First-principles data

| Crystal | Space group | Case | Theory | Remark | Result |
|---|---|---|---|---|---|
| gaseous MoHCl3 | - | name: trichlorohydridomolybdenum | ωB97M-V without VV10//ωB97X-D3(BJ) | - | dipole moment 0.30 D |
| bare (111) face of copper | - | HfCl4 adsorbed on a full inhibitor layer of benzotriazole (bound by benzotriazole → C6H4N3* + ½ H2; 4.7 per nm²), 1.48 nm² periodic slab model | r2SCAN+rVV10 | not checked against measurements | molecular adsorption energy (negative if bound) -0.34 eV |
| a-Si3N4 with an areal density of 4.3 per nm² for NH2 and 4.3 per nm² for NH | - | reaction [C2H2N3]* + HfCl4 → Cl* + [C2H2N3]HfCl3 at a full inhibitor layer of 1,2,4-triazole (bound by triazole + NH2* → C2H2N3* + NH3; 3.4 per nm²), less one molecule per cell,, 1.16 nm² periodic slab model | ωB97M-V//r2SCAN+rVV10 | not checked against measurements; its edge-sharing tetrahedra may be unusually reactive; one patch of a glass that a learned potential made; the slab has a lower form | reaction energy (from the separated reactants to the adsorbed products) -0.74 eV; reaction energy (from the separated reactants to the separated products) 0.17 eV |
| the aqueous cleavage of the Si-O bond of Si(CH3)3-OSi(OH)3 (a cluster model of a silylated oxide or low-k film) by water (helped by F⁻) | - | 3 further explicit waters, etchant at 1 mol/L, direct path with no adduct | ωB97M-V/C-PCM//B3LYP-D4 | this method missed its lab check | Gibbs energy barrier at 25 °C (largest rise from the reactants or any minimum reached first) 111.1 kJ/mol; log10 of the Eyring rate per bond in s⁻¹ (25 °C, 1 mol/L of etchant) -6.7 |
| non-crystalline HfO2 layer over a non-crystalline InGa3Zn2O8 underlayer | - | In atom (bonded to 3 O at 2.04 to 2.13 Å and 1 N at 2.31 Å; bonded to the added N; 5.9 Å into the amorphous InGa3Zn2O8 from the interface) at an O vacancy with added N (charge +1; 6.7 Å into the amorphous InGa3Zn2O8 from the interface) in a stack | r2SCAN ΔSCF on HSE06 geometries | atoms' shifts narrowly missed their lab check; one small model of the interface; includes a wider rearrangement of the stack | core-level In 3d binding-energy shift (relative to the mean line inside the amorphous InGa3Zn2O8 without the defect) 0.28 eV |
| bare (0001) face of ruthenium | - | bis(ethylcyclopentadienyl)ruthenium adsorbed on a full inhibitor layer of 1,2,4-triazole (bound by triazole → C2H3N3*; 3.8 per nm²), less one molecule per cell,, 1.57 nm² periodic slab model | r2SCAN+rVV10 | - | shortest distance from the molecule's H to the surface's Ru 2.62 Å; height of the precursor's Ru above the undisturbed layer's top heavy atom 3.3 Å; net Bader charge of the adsorbed molecule -0.03 e |
| B (interstitial) at the WSi2(110)∥SiC(111) coincidence interface (tetragonal WSi2, Si-terminated 3C-SiC) | - | 1 solute per 0.71 nm², 4:9 surface unit cell match, twist angle 0.2°, SiC strain -1.7% and -2.5% | DFT (PBEsol) | the same calculation in r2SCAN missed its lab check; an idealized interface, with no sites tried inside the SiC; includes a transfer of charge that parted faces wouldn't have | Rice-Wang change in the work of separation per solute atom (negative if embrittling) (solute on the SiC fracture surface) -1.45 eV |
| a regular Al-O bond near the interface of amorphous Al2O3 on amorphous In3GaZn2O8 | - | 0.0 Å into the amorphous Al2O3 from interface 1, total charge 0, reaction: among the atoms of Al-O + HF, a step that breaks Zn-O, Zn-O, O-H, O-Al and Al-O and forms Ga-O, Zn-O, Zn-O, Zn-O, O-H and Al-O | HISS | one path at one site in one model; may include a change elsewhere in the stack; not checked against measurements | energy of the initial state relative to the neutral site alone and HF in the gas 0.12 eV; energy of the final state relative to the neutral site alone and HF in the gas -0.08 eV |
| 4H-SiC | P63mc, hexagonal | magnesium-magnesium pair (Mg_Si–Mg_Si), -1 charge state in 4H, slightly distorted from Cs to C1 symmetry | HSE06 at r2SCAN's lattice | the ground state's spin is unsure | mean distance from Mg to 4 C neighbours (for the defect's Mg) 2.091 Å |
| the gas-phase dissociative electron attachment e⁻ + GaCl2(NSi2H6) → GaCl2⁻ + NSi2H6 | - | - | r2SCAN-D4//ωB97X-D3(BJ) | not checked against measurements | thermochemical threshold energy at 0 K 0.70 eV |
| Pca2₁ ZrO2 | - | (101) film, -1% epitaxial strain | r2SCAN+rVV10 | - | volume per cation site 33.51 Å³; mean polar displacement of the anions from their fluorite sites 0.298 Å; mean in-plane stress (positive if tensile) -3.9 GPa |
| P21/c monoclinic HfO2 with cation-site Ta (3.12%) and anion-site N (1.56%) | - | zero stress, one Hf31TaO63N special quasirandom structure (SQS) | r2SCAN meta-GGA | - | mean static permittivity (at fixed strain) 18.0; lowest principal static permittivity (at fixed strain) 14.7; middle principal static permittivity (at fixed strain) 18.9; highest principal static permittivity (at fixed strain) 20.4 |
| Cr adatom on free-standing 1L 1H-MoTe2 with one top-face Te atom exchanged for O | - | adsorption site on approach from below | r2SCAN+rVV10 | this method missed its lab check | height above the sheet's mid-plane -3.54 Å |
| O-site F in amorphous Ga-Zn mixed oxide ([Ga]:[Zn] = 2:1) | - | on a threefold O site with Ga neighbors at 1.89, 1.93 and 1.96 Å in the pristine host, Fermi energy at the conduction band edge, with respect to ½F2 and ½O2 | HISS | a learned potential made the glass; not checked against measurements; one site in one model; includes a lasting rearrangement of the glass | formation energy (charge -1) -0.93 eV |
| a-HfO2/a-In3GaZn2O8 interface with a nearby oxygen vacancy | - | 5.5 Å from interface 1 in a-HfO2, coordinated by 4 Hf, EF at the a-In3GaZn2O8 VBM, chemical potential referenced to O2 molecules | HISS | one site in one model; a nearby site is lower; a lower state of another sort isn't counted; a lower structure may be missing; not checked against measurements | formation energy (charge +2) -1.20 eV |
| β-Ga2O3 | C2/m, monoclinic | tellurium atom occupying an oxygen lattice site, oxygen site having 4 gallium neighbours, mean distance 2.01 Å, excess of spin-up over spin-down worth 0 μB at charge +6 and 1 μB at charge +5, charge +5 relaxed to a metastable form | DD-r2SCAN | it has rearranged away from the named sites; the same atoms are lower as another defect; one charge is never the lowest (negative U); an unsure charge correction; one vibration describes it poorly; from an extrapolated curve; such values missed their lab check | Huang Rhys factor (charge +5, from the geometry of charge +6) 49 |
| water-induced rupture of the Si–Si bond in the model SiGe cluster SiH(GeH3)2-SiH3 in aqueous medium | - | 3 additional explicit water molecules, pure water, direct pathway without an adduct | ωB97M-V/SMD//B3LYP-D4 | this method missed its lab check; in ωB97M-V/SMD it lies below a neighboring minimum, so is no barrier from that side | Gibbs energy of the second transition state relative to the separated reactants (3 H transfers, 25 °C) 127.8 kJ/mol |
| Mo_5 on hydroxylated α-Al2O3(0001) (15.3 bridging OH nm⁻²) | - | lowest-energy isomer identified, without surface reaction | DFT (PBEsol) | the same calculation in r2SCAN+rVV10 missed its lab check; rests on an intact structure that is metastable against reacting with the surface; a cluster changed between flat and heaped in this method; the flat form may be barely stable, or a saddle; its magnetic state differs between methods; the flat form isn't level | binding energy per atom against isolated adatoms (positive if bound) 3.54 eV; energy to detach one atom as an isolated adatom 5.13 eV; energy per atom relative to the bulk metal 3.15 eV; binding energy per atom against free atoms (positive if bound) 3.97 eV; energy to split into adsorbed clusters of 3 and 2 atoms 4.46 eV |
| process ScCl3(g) + e⁻ → ScCl2(g) + Cl⁺(g) + 2e⁻ | - | - | r2SCAN-D4//ωB97X-D3(BJ) | not checked against measurements | thermochemical threshold energy at 0 K 18.31 eV |
| isolated neutral V–Hg diatomic system | - | head-on impact, CM-frame energies, lowest electronic state obtained | scalar-relativistic LDA | not checked against measurements | distance of closest approach (at 1000 eV) 0.647 Å; distance of closest approach (at 3000 eV) 0.4632 Å |
| the gas-phase dissociative electron attachment e⁻ + RuOBr3 → RuOBr2 + Br⁻ | - | - | CCSD(T)//ωB97X-D3(BJ) | not checked against measurements; some of this molecule's thresholds have a large triples correction; a ground state's spin is unsure; spin-contaminated | thermochemical threshold energy at 0 K -1.41 eV |
| the gas-phase dissociative electron attachment e⁻ + Nb(SH) → Nb⁻ + SH | - | - | CCSD(T)//ωB97X-D3(BJ) | not checked against measurements; an atom's spin-orbit lowering may be too small | thermochemical threshold energy at 0 K 2.72 eV |
| a free-standing (101) film of 6 cation layers cut from tetragonal (P42/nmc) ZrO2 | - | indexed on a 3.6 × 3.6 × 5.2 Å cell, 1×2 cell, bare, doped with 2 Y for Zr and 1 O vacancy per 91 Å² cell, dopants in the second cation layer | PBEsol on r2SCAN+rVV10 geometries | the same calculation in r2SCAN+rVV10 missed its lab check | segregation energy from the film's middle (negative if favorable) -0.564 eV per Y |
| Mo2C | Pbcn | Co migration by the interstitial mechanism, axes a < c < b | optB86b-vdW on r2SCAN geometries | not checked against measurements; a lower path may be missing | migration barrier (within the (010) plane) 1.08 eV; migration barrier (in all three dimensions) 1.31 eV; solution energy at the highest saddle (against bulk Co) 4.27 eV |
| reaction Ni(dmap)2* + H* → Ni(dmap)* + Hdmap* on Ni/Si-terminated NiSi(111) | - | Hdmap: 1-dimethylamino-2-propanol, dmap: 1-dimethylamino-2-propoxide | RPBE//rev-vdW-DF2 | the saddle is only one stage's, and another may be higher; DFT didn't follow the whole path | activation barrier from the separately adsorbed reactants 1.01 eV |
| SiN* + * → N* + Si* on Mo(321), with * a surface site | - | - | RPBE//rev-vdW-DF2 | the barrier may be too low, as DFT didn't follow the whole path | activation barrier from the adsorbed reactant 0.32 eV |
| cubic AlAg2Li | Fm-3m, cubic | after r2SCAN structural relaxation | DFT (PBEsol) | - | mean Fermi velocity 12.4 ×10⁵ m/s |
| perovskite-type CaSnO3 | - | space group 62 (Pnma), zero applied stress, pseudo-cubic basis with c ≥ b ≥ a | r2SCAN+rVV10 | - | lattice constant a 3.936 Å; lattice constant b 3.949 Å; lattice constant c 3.949 Å; volume per formula unit 61.37 Å³ |
| gas-phase reaction Hf(NiPr2)(OMe)3 → HfH(OMe)3 + iPrN=CMe2 | - | - | ωB97M-V//PBE0-D3(BJ) | not checked against measurements | reaction enthalpy at 298 K 162.1 kJ/mol; Gibbs energy of reaction at 298 K and 1 bar 105 kJ/mol; Gibbs energy of reaction at 500 K and 1 bar 64 kJ/mol; Gibbs energy of reaction at 700 K and 1 bar 23 kJ/mol |
| polar orthorhombic (Pca21) ZrO2 with Cr on 12.5% of the cation sites and compensating vacancies on 3.12% of the O sites | - | stress-free, one quasi-random Zr28Cr4O62 cell, lowest unconstrained path found for polarization reversal in 32 formula units | HSE06 on r2SCAN+rVV10 geometries | the saddle is unconfirmed | calculated band gap (at the transition state) 3.38 eV |
| cubic Y2O3 | - | oxygen self-interstitial, charge 0, atom: Y with 7 O at 2.25 to 2.43 Å, 2.4 Å from the defect | HSE06 ΔSCF on r2SCAN geometries | such values missed their lab check, which had only other elements | core-level Y 3d binding-energy shift (relative to the same site in the perfect crystal) 0.21 eV; core-level Y 3d binding-energy shift (relative to the mean over Y's sites in the perfect crystal) 0.18 eV |
| N on the O sublattice at the 180° domain boundary on (010) in polar orthorhombic HfO2 (Pca2_1, No. 29) | - | tetragonal order parameter of opposite sign on the two sides, polar layers in registry, local Pbca stacking, charge q = -1, defect at (0.25, 0.25, 0.25) referred to the nonpolar parent cell, O site (CN 4), 53 Å² of wall per defect, wall moves by O shifting across the cation plane | PBEsol on r2SCAN+rVV10 geometries | not checked against measurements | barrier for the same area of wall without the defect 0.806 eV |